Computed values

With r2SCAN+rVV10, we obtain for the (100) surface of BiKNaRbTe3 (P2_13) an ionization potential of 4.6 eV. With r2SCAN+rVV10, we obtain for Bi8CaK3Ni6Sc6Se3Y3 (P3m1) (face: (0 1 9)) an area fraction of {019} facets in the Wulff shape of 3 %. Calculations on GaTe3Y4 (Cmcm) with DFT (r2SCAN) yield a volume per atom of 28 A^3/atom. Calculations on calcium scandate (Pnma) with DFT (r2SCAN) yield a shear modulus G of 92 GPa and an elastic modulus of 231 GPa. With hybrid DFT (HSE06), we obtain for RbTaO3 (R3m) a calculated minimum direct band gap of 4.66 eV, a calculated SOC-corrected band gap of 3.91 eV, a ρ_calc of 7.88 g/cc and a ΔE vs. competing phases of 59 meV per atom. With hybrid DFT (HSE06), we obtain for a neutral O-site vacancy (V_O) in Li3Mg2NbO6 (Fddd) a total magnetic moment change ΔM upon vacancy formation of 0.00 μ_B. With DFT (r2SCAN), we obtain for orthorhombic cobalt ditelluride (Pnnm) a ρ_calc of 7.77 g/cc, a ΔE vs. competing phases of -34 meV per atom, a cohesive energy Ec of 3.26 eV per atom and a DOS(EF) of 0.25 per eV per atom. Measurements on CoTe2 (Pnnm) find a density of 8 g/cm³ (marcasite, from X-ray cell) and a cohesive energy of 3.1 eV per atom (marcasite, atomization enthalpy at 298 K, emf cell). With r2SCAN+rVV10, we obtain for the (11-2) surface of C3TeY2 (C2/m) an ionization potential of 4.5 eV.